compound; space group; method; result
Rb2NpPu2Se6; C2/m; r2SCAN+rVV10; "occupation n_4p per Rb atom 6.0; centroid of the occupied Rb 4p PDOS (E_VBM = 0) -11.14 eV; occupation n_6d per Np atom 2.2; occupation n_5f per Np atom 3.9; centroid of the occupied Np 5f PDOS (E_VBM = 0) -1.15 eV; occupation n_6d per Pu atom 2.0"
C14H13ClO4; P-1, no. 2; r2SCAN+rVV10; "occupation n_3p per Cl atom 5.1; centroid of the occupied Cl 3p PDOS (E_VBM = 0) -2.90 eV"
La2PdPt3Sb4; P-4m2, no. 115; r2SCAN; "occupation n_5d per La atom 2.1; lanthanum 5d band centre (filled states only, Fermi level at zero) -2.66 eV; occupation n_4f per La atom 0.2; lanthanum 4f band centre (filled states only, Fermi level at zero) -1.79 eV; occupation n_4d per Pd atom 9.4; palladium 4d band centre (filled states only, Fermi level at zero) -3.27 eV"
VSiTe; P4/nmm; r2SCAN+rVV10; "occupation n_3d per V atom 4.1; vanadium 3d band centre (filled states only, Fermi level at zero) -1.85 eV; occupation n_3p per Si atom 2.9; occupation n_5s per Te atom 1.8; tellurium 5s band centre (filled states only, Fermi level at zero) -11.50 eV; occupation n_5p per Te atom 4.3"
Ti4In2BN; P-3m1, no. 164; r2SCAN; "occupation n_3d per Ti atom 2.7; titanium 3d band centre (filled states only, Fermi level at zero) -1.95 eV; occupation n_5s per In atom 1.2; indium 5s band centre (filled states only, Fermi level at zero) -5.45 eV; occupation n_5p per In atom 2.3; indium 5p band centre (filled states only, Fermi level at zero) -2.79 eV"
ScTiAu4; P4/mmm; r2SCAN; "occupation n_3d per Sc atom 1.9; scandium 3d band centre (filled states only, Fermi level at zero) -2.77 eV; occupation n_3d per Ti atom 2.9; titanium 3d band centre (filled states only, Fermi level at zero) -1.97 eV; occupation n_5d per Au atom 9.6; gold 5d band centre (filled states only, Fermi level at zero) -5.04 eV"
Ho2CoGa8; P4/mmm; r2SCAN; "occupation n_5d per Ho atom 2.6; holmium 5d band centre (filled states only, Fermi level at zero) -2.98 eV; occupation n_3d per Co atom 8.0; cobalt 3d band centre (filled states only, Fermi level at zero) -1.83 eV; occupation n_4s per Ga atom 1.1; gallium 4s band centre (filled states only, Fermi level at zero) -6.49 eV"
CoNi4Zn5; P4/mmm, no. 123; r2SCAN; "occupation n_3d per Co atom 7.9; cobalt 3d band centre (filled states only, Fermi level at zero) -2.39 eV; occupation n_3d per Ni atom 9.1; nickel 3d band centre (filled states only, Fermi level at zero) -1.77 eV; occupation n_3d per Zn atom 10; zinc 3d band centre (filled states only, Fermi level at zero) -7.47 eV"
La3CoBi; Cmmm, no. 65; r2SCAN+rVV10; "occupation n_6s per Bi atom 1.6; bismuth 6s band centre (filled states only, Fermi level at zero) -10.90 eV; occupation n_6p per Bi atom 3.6; bismuth 6p band centre (filled states only, Fermi level at zero) -2.51 eV"
PdPt14Sb; Cmmm, no. 65; r2SCAN; "occupation n_4d per Pd atom 9.3; palladium 4d band centre (filled states only, Fermi level at zero) -3.01 eV; occupation n_5d per Pt atom 8.9; platinum 5d band centre (filled states only, Fermi level at zero) -3.31 eV; occupation n_5s per Sb atom 1.6; antimony 5s band centre (filled states only, Fermi level at zero) -10.41 eV"
Cs7Fe4Te8; Cc, no. 9; r2SCAN+rVV10; "occupation n_5p per Te atom 5.0; centroid of the occupied Te 5p PDOS (E_VBM = 0) -1.74 eV"
ScInGa2; P4/mmm; r2SCAN; "occupation n_3d per Sc atom 2.1; scandium 3d band centre (filled states only, Fermi level at zero) -2.07 eV; occupation n_5s per In atom 1.0; indium 5s band centre (filled states only, Fermi level at zero) -6.01 eV; occupation n_5p per In atom 2.0; indium 5p band centre (filled states only, Fermi level at zero) -4.03 eV"
C2H6MnO6S; Fddd, no. 70; r2SCAN+U+rVV10; "occupation n_3d per Mn atom 5.2; centroid of the occupied Mn 3d PDOS (E_VBM = 0) -1.80 eV; occupation n_1s per H atom 0.6; centroid of the occupied H 1s PDOS (E_VBM = 0) -5.85 eV; occupation n_2p per C atom 2.8; centroid of the occupied C 2p PDOS (E_VBM = 0) -5.70 eV"
Sc2IrZn; P4/mmm; r2SCAN; "occupation n_3d per Sc atom 2.0; scandium 3d band centre (filled states only, Fermi level at zero) -2.35 eV; occupation n_5d per Ir atom 8.1; iridium 5d band centre (filled states only, Fermi level at zero) -3.19 eV; occupation n_3d per Zn atom 9.9; zinc 3d band centre (filled states only, Fermi level at zero) -7.29 eV"
Zr6NbIr5; Cmmm, no. 65; r2SCAN; "occupation n_4d per Zr atom 3.0; zirconium 4d band centre (filled states only, Fermi level at zero) -3.02 eV; occupation n_4d per Nb atom 4.6; niobium 4d band centre (filled states only, Fermi level at zero) -1.46 eV; occupation n_5d per Ir atom 8.0; iridium 5d band centre (filled states only, Fermi level at zero) -3.42 eV"
UPu4S10; I4/m, no. 87; r2SCAN; "occupation n_3p per S atom 4.4; sulfur 3p band centre (filled states only, Fermi level at zero) -2.77 eV"
SrNiRh2Ga4; R-3m; r2SCAN; "occupation n_4p per Ga atom 2.2; gallium 4p band centre (filled states only, Fermi level at zero) -3.44 eV"
Ni5In3Sn2; Cmcm, no. 63; r2SCAN; "occupation n_3d per Ni atom 8.9; nickel 3d band centre (filled states only, Fermi level at zero) -1.86 eV; occupation n_5s per In atom 1.1; indium 5s band centre (filled states only, Fermi level at zero) -6.27 eV; occupation n_5p per In atom 2.2; indium 5p band centre (filled states only, Fermi level at zero) -4.01 eV"
Sr2YNi9; R-3m, no. 166; r2SCAN; "occupation n_4d per Y atom 2.2; yttrium 4d band centre (filled states only, Fermi level at zero) -2.83 eV; occupation n_3d per Ni atom 8.9; nickel 3d band centre (filled states only, Fermi level at zero) -1.80 eV"
MgFeRhPd; F-43m, no. 216; r2SCAN; "occupation n_3d per Fe atom 6.4; iron 3d band centre (filled states only, Fermi level at zero) -4.04 eV; occupation n_4d per Rh atom 8.7; rhodium 4d band centre (filled states only, Fermi level at zero) -2.68 eV; occupation n_4d per Pd atom 9.5; palladium 4d band centre (filled states only, Fermi level at zero) -3.74 eV"
Hf3TiP4; P3m1; r2SCAN; "occupation n_5d per Hf atom 3.1; occupation n_3d per Ti atom 3.0; titanium 3d band centre (filled states only, Fermi level at zero) -2.69 eV; occupation n_3p per P atom 3.8; phosphorus 3p band centre (filled states only, Fermi level at zero) -4.13 eV"
Ta2Se3; C2/m, no. 12; r2SCAN+rVV10; "occupation n_5d per Ta atom 4.0; tantalum 5d band centre (filled states only, Fermi level at zero) -2.94 eV; occupation n_4p per Se atom 4.3; selenium 4p band centre (filled states only, Fermi level at zero) -3.79 eV"
C11H13BrN2O; P21, no. 4; r2SCAN+rVV10; "occupation n_2p per N atom 3.8; centroid of the occupied N 2p PDOS (E_VBM = 0) -4.53 eV; occupation n_4p per Br atom 5.0; centroid of the occupied Br 4p PDOS (E_VBM = 0) -2.33 eV"
CsGeB3O7; Pna21, no. 33; r2SCAN; "occupation n_2p per B atom 1.1; centroid of the occupied B 2p PDOS (E_VBM = 0) -4.84 eV; occupation n_2p per O atom 5.0; centroid of the occupied O 2p PDOS (E_VBM = 0) -2.75 eV"